Calculated properties

| Crystal | Space group | Functional | Result |
|---|---|---|---|
| Ti5CuSn3 | P63/mcm | r²SCAN | mass per unit volume 6.82 g/cm³; energy relative to the most stable decomposition products -17 meV per atom; energy of cohesion 4.50 eV per atom; electronic DOS g(EF) 0.64 per eV per atom |
| Ti₂ON | P4/mmm | r²SCAN | mass per unit volume 5.45 g/cm³; energy of cohesion 6.49 eV per atom; electronic DOS g(EF) 0.52 per eV per atom |
| HfTi3Sb2 | I4mm | r²SCAN | mass per unit volume 8.01 g/cm³; energy relative to the most stable decomposition products 22 meV per atom; energy of cohesion 4.80 eV per atom; electronic DOS g(EF) 0.67 per eV per atom |
| Al₂SnTe | P4̄m2 | r2SCAN+rVV10 | mass per unit volume 4.14 g/cm³; energy relative to the most stable decomposition products 99 meV per atom; energy of cohesion 3.47 eV per atom |
| Zn2SnS4 | I-4 | r2SCAN+rVV10 | mass per unit volume 4.09 g/cm³; energy relative to the most stable decomposition products 51 meV per atom; energy of cohesion 3.46 eV per atom |
| zircon-type PbThV₂O₈ | I4̄m2 | r²SCAN | mass per unit volume 6.15 g/cm³; energy relative to the most stable decomposition products -26 meV per atom; energy of cohesion 6.20 eV per atom |
| CdAlSbS | Pca2₁ | r2SCAN+rVV10 | mass per unit volume 4.56 g/cm³; energy relative to the most stable decomposition products 47 meV per atom; energy of cohesion 3.27 eV per atom |
| UZr₂N₃ | Pnma | r²SCAN | mass per unit volume 9.94 g/cm³; energy relative to the most stable decomposition products 44 meV per atom; energy of cohesion 7.00 eV per atom; electronic DOS g(EF) 0.43 per eV per atom |
| CeRhAl | Pnma | r²SCAN | mass per unit volume 7.56 g/cm³; energy relative to the most stable decomposition products -30 meV per atom; energy of cohesion 5.22 eV per atom; electronic DOS g(EF) 1.11 per eV per atom |
| MnRhBe2 | Fm-3m | r²SCAN | mass per unit volume 6.92 g/cm³; energy relative to the most stable decomposition products 4 meV per atom; energy of cohesion 4.56 eV per atom; electronic DOS g(EF) 0.25 per eV per atom |
| Nb₁₆V₁₅IO₈₀ | Cm | r²SCAN | mass per unit volume 3.32 g/cm³; energy relative to the most stable decomposition products 9 meV per atom; energy of cohesion 6.22 eV per atom |
| BaCuGa₂ | Cmcm | r2SCAN+rVV10 | mass per unit volume 6.30 g/cm³; energy relative to the most stable decomposition products 19 meV per atom; energy of cohesion 3.52 eV per atom; electronic DOS g(EF) 0.41 per eV per atom |
| Mn₂As | P4/nmm | r²SCAN | mass per unit volume 6.52 g/cm³; energy relative to the most stable decomposition products -3 meV per atom; energy of cohesion 3.47 eV per atom; electronic DOS g(EF) 0.42 per eV per atom |
| SmCo2Si2 | I4/mmm | PBEsol | mass per unit volume 7.36 g/cm³; energy relative to the most stable decomposition products -64 meV per atom; electronic DOS g(EF) 0.59 per eV per atom |
| InRuO₄ | P2₁/c | r2SCAN+rVV10 | mass per unit volume 6.67 g/cm³; energy relative to the most stable decomposition products 8 meV per atom; energy of cohesion 4.87 eV per atom |
| Ca₃Bi₂Ge₃O₁₂ | Ia3̄d | r²SCAN | mass per unit volume 5.76 g/cm³; energy relative to the most stable decomposition products 35 meV per atom; energy of cohesion 5.02 eV per atom |